{"compound": "Sr2Ag4GaSn3", "space_group": "C222", "system": "Sb substituting for Sn (4-fold site), 1 in 9", "method": "rev-vdW-DF2", "near-Fermi-level density of states (DOS, window half-width ≈ 0.4 eV) [states/eV per atom]": 0.443}
{"compound": "Ta₂NbO₆", "space_group": "#136", "system": "Fe atom occupying a Nb lattice site (Fe(Nb)), 1 out of 4", "method": "r²SCAN", "remark": "doubtful: the cells may be in different spin or electronic states, so their differences needn't come from the stated change", "near-Fermi-level density of states (DOS, window half-width ≈ 0.4 eV) [states/eV per atom]": 0.219}